a single Co adatom on two layers of pseudomorphic Rh on Ir(111) was studied in PBEsol (remark: not checked against measurements; the added element's arrangement is assumed), where its Ed (hopping, easiest direction) equals 0.288 eV.

an isolated Ti atom adsorbed on graphene at +1.5% biaxial strain was studied in rev-vdW-DF2 (remark: the same calculation in r2SCAN+rVV10 missed its lab check on barriers; a closer site of lower spin may have been missed), where its Ed (hopping, easiest direction) equals 0.542 eV.

Within r2SCAN+rVV10, a single Ni adatom on Al(111) under 1.5% of biaxial tension (remark: not checked against measurements) is found to have an Ed (hopping, easiest direction) of 0.092 eV and an exchange-mechanism migration barrier of the adatom at the surface of 0.090 eV.

Within r2SCAN+rVV10, a single Al adatom on Si(100)-(2×1), with one OH and one H on each dimer, and every OH on the same side of the row (remark: this method missed its lab check on barriers; the adatom is only metastable, as it can react with the surface; a lower route may have been missed; may depend on the cell and k-mesh) is found to have an Ed (hopping, easiest direction) of 0.622 eV.

a single Cu atom adsorbed on the Pt(111) surface at 1/4 ML S coverage was studied in RPBE (remark: not checked against measurements; the added element's arrangement is assumed), where its Ed (hopping, easiest direction) equals 0.240 eV.

Within RPBE, a lone Sn ad-atom on W(110) (remark: the same calculation in r2SCAN+rVV10 missed its lab check on barriers) is found to have an Ed (hopping, easiest direction) of 0.396 eV.

a single Na adatom supported on a WSe2 monolayer sheet was studied in PBEsol (remark: the same calculation in r2SCAN+rVV10 missed its lab check on barriers), where its Ed (hopping, easiest direction) equals 0.057 eV.

a single antimony adatom supported on monolayer HfS2 in the 1T phase was studied in r2SCAN+rVV10 (remark: this method missed its lab check on barriers; may depend on the cell and k-mesh), where its Ed (hopping, easiest direction) equals 0.215 eV.

Within r2SCAN+rVV10, a lone Hf ad-atom on Nb(110) (remark: this method missed its lab check on barriers) is found to have an Ed (hopping, easiest direction) of 0.263 eV.

Within RPBE, a lone Ge ad-atom on Zn(0001) (remark: the same calculation in r2SCAN+rVV10 missed its lab check on barriers) is found to have an Ed (hopping, easiest direction) of 0.082 eV.

Within rev-vdW-DF2, a single Ni adatom supported on a MoTe2 monolayer sheet (remark: the same calculation in r2SCAN+rVV10 missed its lab check on barriers; the adatom is metastable, as it's lower once it enters or rearranges the surface; it may sink or react before it hops) is found to have an Ed (hopping, easiest direction) of 0.963 eV.

Within r2SCAN+rVV10, a lone Ge ad-atom on Rh(111) (remark: this method missed its lab check on barriers; the slab's magnetism may be an artefact) is found to have an Ed (hopping, easiest direction) of 0.230 eV.

a lone Sn ad-atom directly on InAs(110), with no layer in between was studied in PBEsol (remark: the same calculation in r2SCAN+rVV10 missed its lab check on barriers; the adatom is metastable, as it's lower once it enters or rearranges the surface), where its Ed (hopping, easiest direction) equals 0.515 eV and its activation energy for surface diffusion by hopping, second-lowest-barrier direction equals 0.909 eV.

Within r2SCAN+rVV10, a single Ag adatom on monolayer h-BN (remark: this method missed its lab check on barriers; the search for paths was incomplete) is found to have an Ed (hopping, easiest direction) of 0.005 eV.

Within PBEsol, a single Co adatom on Cu(100) with 0.25 ML Pb substituted into the top layer (remark: not checked against measurements; the adatom is metastable, as it's lower once it enters or rearranges the surface; the added element's arrangement is assumed) is found to have an Ed (hopping, easiest direction) of 0.588 eV and an exchange-mechanism migration barrier of the adatom at the surface of 0.266 eV.

a single F adatom on Mo(211) was studied in r2SCAN+rVV10 (remark: this method missed its lab check on barriers; the slab's magnetism may be an artefact), where its Ed (hopping, easiest direction) equals 0.463 eV and its activation energy for surface diffusion by hopping, second-lowest-barrier direction equals 1.146 eV.